At the r2SCAN+rVV10 level, C13H16ClNOS (space group P-1) shows a number of electrons in occupied 2p states per C atom of 2.8, a normalized first moment of the occupied C 2p projected density of states about the VBM of -4.58 eV, a number of electrons in occupied 1s states per H atom of 0.7, a normalized first moment of the occupied H 1s projected density of states about the VBM of -5.16 eV, a number of electrons in occupied 2p states per O atom of 4.8 and a normalized first moment of the occupied O 2p projected density of states about the VBM of -3.18 eV.
At the r2SCAN+rVV10 level, CaCuCrTe3 (space group P2_1/m) shows a number of electrons in occupied 5p states per Te atom of 4.8 and a normalized first moment of the occupied Te 5p projected density of states about the VBM of -3.32 eV.
At the r2SCAN level, SrPd2Si (space group Cmcm) shows a number of electrons in occupied 4d states per Pd atom of 9.4, a palladium 4d band centre (filled states only, Fermi level at zero) of -3.40 eV, a number of electrons in occupied 3p states per Si atom of 3.0 and a silicon 3p band centre (filled states only, Fermi level at zero) of -3.37 eV.
At the r2SCAN+rVV10 level, C4H6Cl4N2Zr (space group P2_1/c) shows a number of electrons in occupied 1s states per H atom of 0.6, a normalized first moment of the occupied H 1s projected density of states about the VBM of -4.45 eV, a number of electrons in occupied 3p states per Cl atom of 5.4 and a normalized first moment of the occupied Cl 3p projected density of states about the VBM of -1.02 eV.
At the r2SCAN+U level, quadruple perovskite YCu3Co4O12 shows a number of electrons in occupied 2p states per O atom of 5.0 and a normalized first moment of the occupied O 2p projected density of states about the VBM of -3.46 eV.
According to r2SCAN, La2FeAl3 (space group P6_3/mmc) has a number of electrons in occupied 3p states per Al atom of 2.2 and an aluminum 3p band centre (filled states only, Fermi level at zero) of -2.48 eV.
At the r2SCAN level, K3Zn2SnF9 (space group P-3m1) shows a number of electrons in occupied 3p states per K atom of 6.0, a normalized first moment of the occupied K 3p projected density of states about the VBM of -12.88 eV, a number of electrons in occupied 3d states per Zn atom of 10, a normalized first moment of the occupied Zn 3d projected density of states about the VBM of -4.92 eV, a number of electrons in occupied 5s states per Sn atom of 1.8 and a normalized first moment of the occupied Sn 5s projected density of states about the VBM of -3.54 eV.
At the r2SCAN level, ThCd3 (space group P63/mmc) shows a number of electrons in occupied 6d states per Th atom of 3.9, a thorium 6d band centre (filled states only, Fermi level at zero) of -1.66 eV, a number of electrons in occupied 5f states per Th atom of 0.4, a thorium 5f band centre (filled states only, Fermi level at zero) of -1.16 eV, a number of electrons in occupied 4d states per Cd atom of 9.9 and a cadmium 4d band centre (filled states only, Fermi level at zero) of -9.03 eV.
According to r2SCAN, Y6GaSn2 (space group P-62m) has a number of electrons in occupied 5s states per Sn atom of 1.4, a tin 5s band centre (filled states only, Fermi level at zero) of -7.37 eV, a number of electrons in occupied 5p states per Sn atom of 3.3 and a tin 5p band centre (filled states only, Fermi level at zero) of -1.97 eV.
According to r2SCAN, Rb3KRu2O8 (space group P-3m1) has a number of electrons in occupied 2p states per O atom of 4.8 and a normalized first moment of the occupied O 2p projected density of states about the VBM of -3.70 eV.
According to r2SCAN, TiTaWIr (space group F-43m) has a number of electrons in occupied 3d states per Ti atom of 2.8, a titanium 3d band centre (filled states only, Fermi level at zero) of -2.49 eV, a number of electrons in occupied 5d states per Ta atom of 3.9, a tantalum 5d band centre (filled states only, Fermi level at zero) of -3.20 eV, a number of electrons in occupied 5d states per W atom of 5.3 and a tungsten 5d band centre (filled states only, Fermi level at zero) of -2.27 eV.
According to r2SCAN, Cs2KAl3F12 (space group R-3m) has a number of electrons in occupied 2p states per F atom of 5.7 and a normalized first moment of the occupied F 2p projected density of states about the VBM of -1.69 eV.
At the r2SCAN level, Ba2Pt(OH)8 (space group Pbca) shows a number of electrons in occupied 1s states per H atom of 0.3 and a normalized first moment of the occupied H 1s projected density of states about the VBM of -6.12 eV.
According to r2SCAN, TlOsO4 (space group I4_1/a) has a number of electrons in occupied 2p states per O atom of 4.7 and an oxygen 2p band centre (filled states only, Fermi level at zero) of -5.21 eV.
At the r2SCAN level, TiV6Mo2 (space group C2/m) shows a number of electrons in occupied 3d states per Ti atom of 2.9, a titanium 3d band centre (filled states only, Fermi level at zero) of -1.48 eV, a number of electrons in occupied 3d states per V atom of 3.9, a vanadium 3d band centre (filled states only, Fermi level at zero) of -1.44 eV, a number of electrons in occupied 4d states per Mo atom of 5.5 and a molybdenum 4d band centre (filled states only, Fermi level at zero) of -2.15 eV.
At the r2SCAN+U level, Ba2FeWO6 (space group R-3m) shows a number of electrons in occupied 5p states per Ba atom of 5.9, a normalized first moment of the occupied Ba 5p projected density of states about the VBM of -12.20 eV, a number of electrons in occupied 3d states per Fe atom of 6.1, a normalized first moment of the occupied Fe 3d projected density of states about the VBM of -3.93 eV, a number of electrons in occupied 5d states per W atom of 3.0 and a normalized first moment of the occupied W 5d projected density of states about the VBM of -5.63 eV.
According to r2SCAN, ScFePd6 (space group Fm-3m) has a number of electrons in occupied 3d states per Sc atom of 1.7, a scandium 3d band centre (filled states only, Fermi level at zero) of -2.97 eV, a number of electrons in occupied 3d states per Fe atom of 6.3, an iron 3d band centre (filled states only, Fermi level at zero) of -4.15 eV, a number of electrons in occupied 4d states per Pd atom of 9.3 and a palladium 4d band centre (filled states only, Fermi level at zero) of -2.86 eV.
According to r2SCAN, CoRh2 (space group P4/nmm) has a number of electrons in occupied 3d states per Co atom of 7.6, a cobalt 3d band centre (filled states only, Fermi level at zero) of -3.06 eV, a number of electrons in occupied 4d states per Rh atom of 8.2 and a rhodium 4d band centre (filled states only, Fermi level at zero) of -3.06 eV.
According to r2SCAN+U, LaVO3 (space group P21/c) has a number of electrons in occupied 5d states per La atom of 1.1, a normalized first moment of the occupied La 5d projected density of states about the VBM of -4.72 eV, a number of electrons in occupied 4f states per La atom of 0.2, a normalized first moment of the occupied La 4f projected density of states about the VBM of -3.70 eV, a number of electrons in occupied 3d states per V atom of 3.1 and a normalized first moment of the occupied V 3d projected density of states about the VBM of -2.63 eV.
According to r2SCAN, ziesite (Cu2V2O7) has a number of electrons in occupied 3d states per Cu atom of 9.1, a normalized first moment of the occupied Cu 3d projected density of states about the VBM of -1.91 eV, a number of electrons in occupied 3d states per V atom of 2.9, a normalized first moment of the occupied V 3d projected density of states about the VBM of -3.83 eV, a number of electrons in occupied 2p states per O atom of 4.9 and a normalized first moment of the occupied O 2p projected density of states about the VBM of -3.15 eV.
At the r2SCAN level, Cu6InGa (space group Pmm2) shows a number of electrons in occupied 4s states per Ga atom of 1.4, a gallium 4s band centre (filled states only, Fermi level at zero) of -7.12 eV, a number of electrons in occupied 4p states per Ga atom of 2.9 and a gallium 4p band centre (filled states only, Fermi level at zero) of -3.85 eV.
At the r2SCAN level, Ac2Pd2Au (space group Cmmm) shows a number of electrons in occupied 5d states per Au atom of 9.6 and a gold 5d band centre (filled states only, Fermi level at zero) of -4.60 eV.
According to r2SCAN+rVV10, K2NaLiTe2 (space group Ibam) has a number of electrons in occupied 3p states per K atom of 6.0, a normalized first moment of the occupied K 3p projected density of states about the VBM of -13.69 eV, a number of electrons in occupied 5s states per Te atom of 1.8, a normalized first moment of the occupied Te 5s projected density of states about the VBM of -9.30 eV, a number of electrons in occupied 5p states per Te atom of 5.3 and a normalized first moment of the occupied Te 5p projected density of states about the VBM of -0.86 eV.
At the r2SCAN level, Rh4Ge3P (space group Pm) shows a number of electrons in occupied 3p states per P atom of 3.3 and a phosphorus 3p band centre (filled states only, Fermi level at zero) of -4.74 eV.